Compound  System  Functional  Remark  Result
isolated Mg adatom on Mo(100)  -  RPBE  the same calculation in r2SCAN+rVV10 missed its lab check on metal adatoms; the program warned about an electronic state  energy of adsorption from the free atom (negative for stable adsorption) -1.831 eV
single Al adatom at a B-type step on Al(111) with 50% Co in the edge row, at every other site  -  transition-state theory on r2SCAN+rVV10 with PBEsol's prefactor  this method missed its lab check on barriers; the adatom is metastable, as it's lower once it enters or rearranges the surface; the slab's magnetism may be an artefact; the clean slab's structure differs between functionals; the added element's arrangement is assumed  jump rate per path over the step edge to the lower terrace at 25 °C 2.4e+10 s⁻¹; jump rate per path over the step edge to the lower terrace at 100 °C 6.5e+10 s⁻¹
Au_5 cluster supported on a MoSe2 monolayer  lowest-energy flat-lying configuration  r2SCAN+rVV10  the program warned about an electronic state; the flat form isn't level  d_min(Au-Au) in the cluster 2.62 angstrom; nearest-neighbour distance to surface Se 2.56 angstrom; net Bader charge of the cluster -0.15 e; μ_spin(cluster), Hirshfeld 0.6 Bohr magnetons; cluster adhesion energy referenced to the unrelaxed gas-phase cluster in its supported shape (positive means bound) 2.49 eV
amorphous Ga-Zn oxide (Ga:Zn = 2:1)  O atom (neighbours Ga at 1.89 Å (which has 4 O), Zn at 1.91 Å (3 O), Ga at 2.03 Å (3 O); 2.69 Å from the defect) at an O vacancy (charge 0; the missing O was bonded to 2 Ga and 1 Zn; nearest metals Ga at 1.5 Å, Ga at 1.7 Å, Zn at 2.6 Å, Zn at 3.2 Å and Ga at 3.6 Å)  HSE06 ΔSCF on r2SCAN geometries  not checked against measurements; a learned potential made the glass  EB(O 1s) − ⟨EB(O 1s, defect-free film)⟩ 0.27 eV